First-principles data

| formula | symmetry | case | method | remark | result |
|---|---|---|---|---|---|
| beta-MoGe2 | I4/mmm | sodium replacing germanium, site fraction 1/18 | r2SCAN+SOC | doubtful: it includes the strain energy of another functional's geometry | substitution energy 1.9 eV |
| rhombohedral Ba2Pd6CuP | R-3m | - | GGA-PBEsol | - | density of states within about 0.2 eV of the Fermi level 0.274 states/eV per atom; shear modulus (Hill average) 29.26 GPa; Young's modulus (Hill average) 79.94 GPa; elastic constant C11 147.6 GPa; elastic constant C12 75.47 GPa; elastic constant C13 79.14 GPa |
| hexagonal BaNi2Ge | P63/mmc | tin replacing germanium, site fraction 1/8 | r²SCAN | - | substitution energy 0.5 eV |
| In2Al3N5 | R3m | Er substituting for In (site 2 of 2), 1 in 6 | HSE06 | - | net spin moment of the cell 3 μB; largest spin moment on one atom 2.966 μB |
| monoclinic HfSbS4 | C2/m | sheet, 1 ML | rVV10 | - | cleavage energy 0.4 J/m² |
| tetragonal RuRh2Pt | I4/mmm | - | GGA-PBEsol | - | elastic constant C13 216.8 GPa; elastic constant C33 489.0 GPa; elastic constant C44 218.9 GPa; Poisson's ratio (Hill average) 0.254; longitudinal speed of sound in a polycrystal 6.049 km/s; transverse speed of sound in a polycrystal 3.476 km/s |
| tetragonal Rb2PdH4(100) surface | I4/mmm | 6.0 Å slab | r²SCAN | - | ionization energy 4.6 eV |
| monoclinic SnPb5SeTeS4 | Pm | - | HSE06 | - | formation energy -0.5 eV per atom |
| orthorhombic RuCo2PtAl4 | Cmmm | neutral vacant cobalt site, 32-atom simulation cell, with respect to the elemental phases | r²SCAN | doubtful | formation energy 0.8 eV |
| rhombohedral Ba8Sr6Ir(0001) surface | R-3 | 14.1 Å slab | HSE06 | - | work function 2.4 eV |
| Sr2OsH6 | Fm-3m | - | r2SCAN+SOC | - | volume 12 Å³ per atom |
| orthorhombic Sn4As3S | Cmmm | neutral interstitial boron atom, periodic cell with 32 atoms | r²SCAN | - | largest shift of a host atom 0.834 Å |
| rhombohedral Sc3Fe8Ga | R3m | - | HSE06 | - | density of states within about 0.4 eV of the Fermi level 0.457 states/eV per atom; spin polarisation near the Fermi level -41.82 %; largest spin moment on one atom 3.037 μB |
| CoTeMoO6 | - | neutral vacant cobalt site in a sheet, periodic cell with 36 atoms | r²SCAN | not the ground state | calculated widest gap near the Fermi level 0.398 eV; calculated gap between filled and empty levels 0.059 eV |
| tetragonal BaPd3Ga4 | P4/mmm | neutral interstitial barium, 32-atom simulation cell, with respect to the elemental phases | LDA | doubtful: it includes the strain energy of another functional's geometry | formation energy 2.0 eV |
| orthorhombic Sc4ZrTi6Mn5P8 | Cmm2 | - | PBEsol+DMFT | - | calculated band gap 0.0 eV |
| L12 Ni3Fe | - | hafnium replacing nickel, site fraction 1/24 | optB88-vdW | doubtful | net spin moment of the cell 35.3 μB |
| Ti5MnIr6 | Immm | - | PBEsol+DMFT | - | largest lasting moment of a d shell in the paramagnet 3.183 μB; largest instantaneous moment of a d shell 3.437 μB |
| monoclinic ordered ZnS0.75Te0.25 | Cm | chlorine replacing sulfur (site 5 of 6), site fraction 1/12 | HSE06 | - | calculated widest gap near the Fermi level 1.685 eV; calculated gap between filled and empty levels 0.000 eV |
| rhombohedral ordered Mg0.125Zn0.875O | R3m | nickel replacing zinc (site 4 of 7), site fraction 1/21 | r²SCAN | - | lattice constant a 3.227 Å; lattice constant c 62.88 Å; mean distance from the doped site to its 4 nearest neighbours 1.970 Å; change in volume per atom -0.069 % |
| tetragonal SrPdTe(110) surface | I41md | 18.8 Å slab | optB88-vdW | - | electron affinity 3.5 eV |
| monoclinic Sc4BiAs2 | P21/m | neutral vacant scandium site (3-fold site), 28-atom simulation cell, with respect to the elemental phases | r²SCAN | - | formation energy 2.3 eV |
| hexagonal Fe6AlGe | P-6m2 | neutral aluminum on the iron site (site 2 of 2), 24-atom simulation cell, with respect to the elemental phases | r2SCAN+rVV10 | - | formation energy 0.0 eV |
| hexagonal Ti5Si3 | - | gold replacing titanium (15-fold site), site fraction 1/20 | BLYP | doubtful: it includes the strain energy of another functional's geometry | substitution energy 1.2 eV |